With HSE06, we obtain for Sn2InAg in No. 123 ([100]–[001] shear strain: +4.5%) a calculated electronic band gap of 0.00 eV.